First-principles data

Bi2Ga4S9 (P2_1/m); HSE06+D3; calculated band gap: 2.18 eV
Na2CdS2 (141) surface (Ibam); r2SCAN+rVV10; surface energy: 0.49 J/m2
RhPdB (Fdd2); r2SCAN+rVV10; shear modulus: 68 GPa; Young's modulus: 188 GPa
Mn2Pd7Au3 (Fmmm), (111) surface; DFT (r2SCAN); surface energy: 1.53 J/m2
wurtzite-kesterite Cu2ZnSiS4; DFT (r2SCAN); binding energy of a hydrogen-like donor: 44.5 meV; orbital radius of a hydrogen-like donor: 18.5 Å; static permittivity that screens a point charge: 8.7
Zr5Ge3 (0001) surface (P6_3/mcm); DFT (r2SCAN) (remark: on the ZrGe side of (0001), next to Ge and Zr); energy of H2's fragments side by side in r2SCAN: -1.54 eV
Li2Mo3S4 (P1), start: r²SCAN; G₀W₀@r2SCAN; least direct gap by G0W0 from r2SCAN: 2.11 eV; excess of the least direct gap over the band gap by G0W0 from r2SCAN: 0.11 eV
PrCuGa3 (I4mm); r2SCAN+rVV10 (remark: 4f moments left out); magnetic moment: 0.00 μB/atom
Ca3Fe2Si4O14 (C2/c); r2SCAN+U; shear modulus: 43 GPa; Young's modulus: 113 GPa
Zr8C4O3 (R-3m); DFT (r2SCAN); shear modulus: 118 GPa; Young's modulus: 294 GPa
Ga3AlP4 (I-42m); DFT (r2SCAN) (remark: no self-trapped carrier was found); hole self-trapping energy: 0.00 eV
Bi3InO6 (R-3); DD-r2SCANH with spin-orbit coupling; calculated band gap: 3.73 eV
NaSr2IO6 (P2_1/c); hybrid DFT (HSE06); calculated least direct gap: 4.97 eV
Sm2Cd3Sn3 (Pmmm); r2SCAN+rVV10; formation energy: -0.54 eV/atom
Sr3Ga2O6 (100) surface (P2_1); DFT (r2SCAN); surface energy: 0.70 J/m2
Zr2TcCo (100) surface (Fm-3m), sites: 1; RPA, on RPBE's structures; adsorption energy of O in the RPA: -3.01 eV
Hf3Cu4Si2 (P-62m), (30-31) surface; DFT-PBEsol; surface energy: 2.34 J/m2
NaTa3O8 (C2/c); DFT (r2SCAN); depth of the self-trapped hole's level: 2.04 eV; hole self-trapping energy: 0.69 eV; depth of the level of a hole self-trapped on O: 2.04 eV
LaNi3Cu2 (21-31) surface (P6/mmm), without spin polarization; DFT (r2SCAN); surface energy: 1.74 J/m2
PbSb2Te4 (R-3m), start: HSE06; G₀W₀@HSE06; least direct gap by G0W0 from HSE06: 0.48 eV; excess of the least direct gap over the band gap by G0W0 from HSE06: 0.00 eV
Mg3TeO6 (R-3); r2SCAN+rVV10; volume: 10.9 Å³/atom
Sc3MgAg4 (111) surface (P4/mmm); DFT (r2SCAN); surface energy: 1.23 J/m2
Nb2B (I4/mcm); r2SCAN+rVV10; volume: 13.7 Å³/atom
pyrochlore Tb2Sn2O7; DFT (r2SCAN); density: 7.84 g/cm³; energy above competing phases: -80 meV/atom